{"compound": "Si3Ge (space group P-4m2) in which Al replaces 6.25% of the Ge atoms (7.5×10²⁰ cm⁻³)", "system": "ordered alloy, periodically repeated neutral dopants, lattice constants fixed at the undoped r2SCAN values, no SOC", "method": "r2SCAN", "remark": "not checked against measurements", "number of free holes per dopant": 1}
{"compound": "HF2⁻ attack on a Si(OH)3-OSiH3 cluster representing SiO2 with Si–O bond rupture in aqueous medium", "system": "no further explicit waters, etchant at 1 mol/L, associative path", "method": "LC-ωPBE-D3(BJ)/SMD//B3LYP-D4", "remark": "this method missed its lab check; the change with temperature is unreliable; with so few waters the separated reactants lie too high, so the etchant seems too reactive", "log10 of the Eyring rate per bond in s⁻¹ (80 °C, 1 mol/L of etchant)": 6.1}
{"compound": "amorphous In-Ga-Zn oxide (In:Ga:Zn = 1:3:2)", "system": "O atom (bonded to 2 Ga and 1 Zn; 2.88 Å from the defect) at an O vacancy holding one H (charge +1; as H on metal; the missing O was bonded to 3 Ga; nearest metals Ga at 1.7 Å, Ga at 2.0 Å, Ga at 2.2 Å, Ga at 3.5 Å and Ga at 3.5 Å)", "method": "LAK on r2SCAN geometries", "remark": "such values missed their lab check; a learned potential made the glass", "quadrupole coupling C_Q of ¹⁷O [MHz]": 4.49}
{"compound": "gas-phase dissociation AlH(iBu) → AlH + iBu", "method": "PBE0-D3(BJ)//ωB97X-D3(BJ)", "remark": "not checked against measurements", "bond dissociation energy at 0 K [eV]": 1.89}
{"compound": "interstitial N at the coincidence interface of Si-terminated CoSi2(111) with bcc Ta(110)", "system": "one solute atom per 1.22 nm², matched at 5:8 surface cells, rotated by 24.7°, Ta strained by 0.5% and -1.5%", "method": "PBEsol", "remark": "the same calculation in r2SCAN missed its lab check; an idealized interface, with no sites tried inside the Ta; the conductor would break within itself first", "Rice-Wang change in the work of separation per solute atom (negative if embrittling) (solute on the Ta fracture surface) [eV]": -0.80}
{"compound": "a-InGaZnO4 obtained at a quenching rate of 270 K ps⁻¹", "system": "Ga atom (bonded to 4 O at 1.82 to 1.90 Å), defect-free, melt-quenched sample 8", "method": "r2SCAN with semicore states", "remark": "such values missed their lab check; a learned potential made the glass", "quadrupole coupling C_Q of ⁷¹Ga [MHz]": -19.5}
{"compound": "gaseous TaCl", "system": "name: tantalum monochloride", "method": "r2SCAN-D4//ωB97X-D3(BJ)", "remark": "the singlet is spin-contaminated, so the true gap is probably about twice this; a ground state's spin is unsure", "electronic energy of the singlet relative to the triplet [eV]": -0.01}
{"compound": "an adlayer of CN on Si-terminated HfSi(210) (axes b < c < a)", "system": "1.07 nm² cell", "method": "rev-vdW-DF2", "remark": "the surface itself rearranges; at best metastable in rev-vdW-DF2; may be far too high, as forms that rebuild the surface were set aside", "work function (11.2 per nm²) [eV]": 7.58, "mean Bader charge per adsorbate (11.2 per nm²) [e]": -1.02}
{"compound": "amorphous HfO2 with 6.7 OH/nm²", "system": "reaction O-H* + Ru(EtCp)(dmpd) → O-Ru(dmpd)* + EtCpH (Ru(EtCp)(dmpd) = (2,4-dimethylpentadienyl)(ethylcyclopentadienyl)ruthenium), supercell area 1.19 nm², p_gas = 10 Pa", "method": "transition-state theory on optB88-vdW//r2SCAN+rVV10", "remark": "r2SCAN+rVV10 missed its lab check on sticking probabilities; crowded by its periodic images; one patch of a glass that a learned potential made; with estimated vibrations", "log10 of the rate constant of the reaction from the adsorbed state in s⁻¹ (250 °C)": -6.2}
{"compound": "rock-salt-structured MgO with Mg-site Be substitution (4 in 16 f.u.)", "system": "one quasi-random cell, (001) film at +2% biaxial strain, space group P1, pseudocubic axes a ≤ b, single domain at 0 K and fixed strain", "method": "PBEsol", "remark": "the same calculation in r2SCAN+rVV10 missed its lab check; r2SCAN+rVV10 misses the rise in permittivity seen in real (Be,Mg)O films", "mean static permittivity": 10.8, "static permittivity normal to the film": 9.24, "static permittivity along a": 11.3, "static permittivity along b": 11.8, "static permittivity along c": 9.27}
{"compound": "Ru on W's site in amorphous W36Si14N50", "system": "mean over sites", "method": "RPBE on r2SCAN geometries", "remark": "not checked against measurements; a learned potential made the glass; the glass settled further at some sites", "substitution energy (against bulk Ru and bulk W) [eV]": 0.04}
{"compound": "TiO2 in the rutile structure with Al on 1 of the Ti sites and H on 1 of the interstitial sites in 8 formula units", "system": "lowest-energy configuration found, (001) film under +2% biaxial strain, space group P1, ideal rutile axes with a ≤ b, single domain, constant strain, 0 K", "method": "LDA", "remark": "the same calculation in r2SCAN+rVV10 missed its lab check; undoped rutile TiO2 comes out much too soft", "mean static permittivity": 108, "static permittivity normal to the film": 155, "static permittivity along a": 81.8, "static permittivity along b": 88.4, "static permittivity along c": 155}
{"compound": "gaseous Al(nBu)Cl2", "system": "name: butyldichloroaluminium", "method": "ωB97M-V without VV10//ωB97X-D3(BJ)", "remark": "not checked against measurements", "mean static electronic polarizability [Å³]": 14.9}
{"compound": "amorphous InZnO_x (In/Zn = 1/5)", "system": "O atom (bonded to 4 Zn; to 1 In and 3 Zn without the defect; 1.86 Å from the defect) at an O vacancy holding one H (charge +1; as H on metal; the missing O was bonded to 1 In and 4 Zn; nearest metals Zn at 1.8 Å, Zn at 2.2 Å, In at 2.2 Å, Zn at 2.6 Å and Zn at 2.7 Å)", "method": "LAK on r2SCAN geometries", "remark": "such values missed their lab check; a learned potential made the glass", "quadrupole coupling C_Q of ¹⁷O [MHz]": -2.70}
{"compound": "Al3Sc", "space_group": "Pm-3m", "system": "F bound to the Al vacancy, F coordination: 1 Al + 2 Sc, incl. E_f of the Al vacancy, μ_F from F2(g), μ_Al from elemental Al", "method": "RPBE on rescaled r2SCAN geometries", "remark": "not checked against measurements", "solution energy (without zero-point energy) [eV]": -1.42, "solution energy (with zero-point energy from r2SCAN) [eV]": -1.40}
{"compound": "Si(OEt)4 adsorbed on bare MgO(100)", "system": "undissociated, 0.71 molecules/nm²", "method": "r2SCAN+rVV10", "shortest bond from adsorbate O to surface Mg [Å]": 2.15, "shortest bond from adsorbate Si to surface O [Å]": 1.67, "largest change in Si-O bond length on adsorption [Å]": 0.119}
{"compound": "clean GaN(10-10) (ε∥ = −3.0%)", "system": "neutral C atom on N's site, A = 1.24 nm² per surface cell", "method": "rev-vdW-DF2//r2SCAN+rVV10", "remark": "r2SCAN+rVV10 missed its lab check", "segregation energy from the sixth atomic layer to the top atomic layer (negative if favourable) [eV]": -0.34, "segregation energy from the sixth atomic layer to the second atomic layer (negative if favourable) [eV]": -0.46, "segregation energy from the sixth atomic layer to the third atomic layer (negative if favourable) [eV]": -0.02, "segregation energy from the sixth atomic layer to the fourth atomic layer (negative if favourable) [eV]": -0.09}
{"compound": "HF attack on an Y(OH)F(H2O)-OY(OH)2(H2O) cluster representing Y2O3 with Y–O bond rupture in aqueous medium", "system": "1 M etchant, 3 more waters treated explicitly, bond from the metal to the incoming group forms first", "method": "PBE0-D3(BJ)/SMD//B3LYP-D4", "remark": "this method missed its lab check; includes the metal's uptake of water; the metal may hold too few waters; forms with a further bridge, which can be much lower, were left out", "Gibbs energy of the reactant complex relative to the separated reactants (25 °C) [kJ/mol]": -88.4, "Gibbs energy of the first transition state relative to the separated reactants (Y-F forms, 25 °C) [kJ/mol]": -55.2, "Gibbs energy of the first intermediate relative to the separated reactants (with the bond whole and a new group other than water on the metal, 25 °C) [kJ/mol]": -109.4, "Gibbs energy of the second intermediate relative to the separated reactants (with the bond whole and a new group other than water on the metal, 25 °C) [kJ/mol]": -72.4, "Gibbs energy of the third transition state relative to the separated reactants (Y-O breaks, 25 °C) [kJ/mol]": -72.7, "Gibbs energy of the product complex relative to the separated reactants (25 °C) [kJ/mol]": -86.1}
{"compound": "the gas-phase dissociative ionization e⁻ + WCl5(NH2) → WCl5⁺ + NH2 + 2 e⁻", "method": "r2SCAN-D4//ωB97X-D3(BJ)", "remark": "not checked against measurements", "thermochemical threshold energy at 0 K [eV]": 10.72}
{"compound": "one N atom + pristine monolayer graphene (free-standing)", "method": "transition-state theory on rev-vdW-DF2 on r2SCAN+rVV10 geometries", "remark": "not checked against measurements; bonds of the sheet break open; the atom probably desorbs more easily than it passes; rough, by a factor of ten or more; no tunnelling", "log10 of the rate of crossing the barrier through the sheet in s⁻¹ (from where it lands, 25 °C)": -56.5, "log10 of the rate of crossing the barrier through the sheet in s⁻¹ (from where it lands, 400 °C)": -17.6}
{"compound": "bare C54-phase TiSi2(001)", "system": "surface Ti atom (bonded to 8 Si, and to F of the adsorbate; level with the adsorbate-free surface's top heavy atom) beside intact adsorbed HF, θ = 0.64 nm⁻²", "method": "r2SCAN+rVV10", "remark": "the thin slab distorts; the surface is metastable, as it has a lower form", "shortest bond length Ti-Si [Å]": 2.55, "longest bond length Ti-Si [Å]": 2.89, "bond length Ti-F (to the adsorbate) [Å]": 2.20}
{"compound": "gas-phase reaction MoHCl4 → MoCl3 + HCl", "method": "ωB97M(2)//PBE0-D3(BJ)", "remark": "not checked against measurements; the products need a change of spin", "activation enthalpy at 298 K (one step) [kJ/mol]": 100.8}
{"compound": "a-InGaZnO (In:Ga:Zn = 10:1:1)", "system": "Zn atom (bonded to 3 O; to 4 O without the defect; 3.50 Å from the defect) at interstitial H (charge -1; as H on metal; nearest metals In at 1.8 Å, In at 2.0 Å, Ga at 3.2 Å, In at 3.3 Å and Zn at 3.5 Å)", "method": "r2SCAN", "remark": "such values missed their lab check; a learned potential made the glass; usually not the lowest form at this charge", "quadrupole coupling C_Q of ⁶⁷Zn [MHz]": 43.3, "field-gradient asymmetry η": 0.29}
{"compound": "alpha-GeTe", "space_group": "R3m", "system": "interstitial Ti", "method": "r2SCAN+rVV10", "remark": "this charge state isn't settled", "distance from the Ti atom to its nearest neighbour, Te (charge +2) [Å]": 2.74, "distance from the Ti atom to its nearest neighbour, Te (charge +1) [Å]": 2.73}